Simulation summary

Within DFT (PBE), the (100) face of IrNiRuSi6 in Imm2, orthorhombic (film 5.8 angstroms in thickness) (remark: doubtful: it includes the strain energy of another functional's geometry) is found to have a specific surface energy of 1.27 J/m².
Within DFT (PBE), the (110) surface of NbCoPb in F-43m (10.6 Å film) is found to have a specific surface energy of 1.83 J/m².
Within rev-vdW-DF2, the (001) surface of rock-salt BaO in Fm-3m (8.4 Å film) (remark: doubtful: it includes the strain energy of another functional's geometry) is found to have a specific surface energy of 0.51 J/m².
Within PET-OMat-S (machine-learned potential), the (001) face of FeB-type SiTi (film 7.5 angstroms in thickness) is found to have a specific surface energy of 2.32 J/m².